Simulation summary

hcp hafnium (space group P6_3/mmc, hexagonal) (+0.75% biaxial strain in the (10-10) plane) was studied in PET-OMAD-S (machine-learned potential), where its energy relative to the unstrained cell equals 1.255 meV/atom and its mean in-plane stress, positive in tension equals 1.260 GPa.

boron nitride (space group P-6m2, hexagonal) (+2% biaxial strain in the (0001) plane, other dimensions held) was studied in GFN1-xTB (tight binding), where its energy relative to the unstrained cell equals 23.43 meV/atom and its mean in-plane stress, positive in tension equals 19.30 GPa.

Within PET-MAD-S 1.6 (machine-learned potential), tetragonal lead titanate (-1% uniaxial strain along [001]) is found to have an energy relative to the unstrained cell of 0.054 meV/atom and a uniaxial stress, positive in tension of -0.171 GPa.

ordered GaP0.5As0.5 (space group Cm, monoclinic) (+1.2% biaxial strain in the (010) plane) was studied in MACE-MPA-0 (machine-learned potential), where its energy relative to the unstrained cell equals 2.392 meV/atom and its mean in-plane stress, positive in tension equals 1.414 GPa.

Within PET-OMAD-S+D3(BJ) (machine-learned potential), tetradymite-type Sb2SeTe2 (-0.8% biaxial strain in the (0001) plane) is found to have an energy relative to the unstrained cell of 0.538 meV/atom and a mean in-plane stress, positive in tension of -0.423 GPa.

Within PET-OMat-S (machine-learned potential), FePtPdNi (space group Pmmm, orthorhombic) (+1.5% biaxial strain in the (010) plane) is found to have an energy relative to the unstrained cell of 4.028 meV/atom and a mean in-plane stress, positive in tension of 3.079 GPa.

Within GGA-PBEsol, a sheet of WMoS4 (+0.8% uniaxial strain along a shortest lattice vector) is found to have an energy relative to the unstrained cell of 0.782 meV/atom and a uniaxial stress, positive in tension of 1.088 N/m.

An ultrathin sheet of tungsten disulfide (-0.8% biaxial strain in its plane) was studied in Stillinger-Weber (force field), where its energy relative to the unstrained cell equals 1.798 meV/atom and its mean in-plane stress, positive in tension equals -1.297 N/m.

MnFe2Co4Ni5 (space group Pmmm, orthorhombic) (+3.6% uniaxial strain along [001]) was studied in MEAM (force field), where its energy relative to the unstrained cell equals 7.571 meV/atom and its uniaxial stress, positive in tension equals 6.117 GPa.

zinc tin antimonide (space group I-42d, tetragonal) (+0.8% uniaxial strain along [001]) was studied in GGA-PBEsol, where its energy relative to the unstrained cell equals 0.261 meV/atom and its uniaxial stress, positive in tension equals 0.367 GPa.

ordered HgTe0.75Se0.25 (space group P-43m, cubic) (+0.8% uniaxial strain along [110]) was studied in PET-OMAD-S (machine-learned potential), where its energy relative to the unstrained cell equals 0.116 meV/atom and its uniaxial stress, positive in tension equals 0.188 GPa.

hafnium germanate (space group Cmmm, orthorhombic) (+1% biaxial strain in the (001) plane) was studied in SevenNet-0 (machine-learned potential), where its energy relative to the unstrained cell equals 2.459 meV/atom and its mean in-plane stress, positive in tension equals 3.449 GPa.